Crystal	Symmetry	System	Theory	Result
IrNiSi	F-43m	-	PET-OMat-S (machine-learned potential)	single-crystal elastic constant C11 214.8 GPa; single-crystal elastic constant C12 220.6 GPa; single-crystal elastic constant C44 -48.87 GPa
Ge3As4	I-43d	+0.8% biaxial strain in the (001) plane	PBEsol	calculated E_g 0.00 eV